At the PBE0 level, Ba4CaMgH12 (space group P-3m1) shows a calculated electronic band gap of 4.1 eV.
At the DFT (r2SCAN) level, SrTi3O7 (space group P21/m) shows a volume per atom of 12 Å³/atom.
According to DFT (r2SCAN), the (01-1) surface of Zn2Ti3Ta2O13 (space group P-1) has a surface formation energy of 1.1 J m⁻².
According to DFT (r2SCAN), the (001) surface of HfZr3N (space group Pmn21) has a surface formation energy of 2.1 J m⁻².